K2 Nb1 S4 V1 (P-6m2, hexagonal) / HSE06 / calculated band gap: 0.4 eV
Al1 Ni5 Se2 (I4/mmm, tetragonal), +2.25% biaxial strain in the (001) plane, other dimensions held / rev-vdW-DF2 / calculated band gap: 0.0 eV